First-principles data

Task: estimate the r2SCAN result for La$_3$(SeO$_3$)$_4$F (space group P6$_3$mc, hexagonal).
Answer: m$_e$* (DOS) 3.3 m_0, effective density of states in the conduction band at 300 K 1.5e+20 cm⁻³, energy of the next conduction band above the lowest one 0.00 eV, m$_h$* 10 m_0, m$_h$* (DOS) 11 m_0 and valence-band effective DOS at 300 K 9.8e+20 cm⁻³

Task: estimate the r2SCAN result for BaNi$_2$Bi$_2$ (space group C2/m, monoclinic).
Answer: interband imaginary permittivity ε″ at 0.5 eV 29, interband imaginary permittivity ε″ at 0.75 eV 29, interband imaginary permittivity ε″ at 1 eV 26, interband imaginary permittivity ε″ at 1.25 eV 20, interband imaginary permittivity ε″ at 1.5 eV 15 and interband imaginary permittivity ε″ at 2 eV 9.3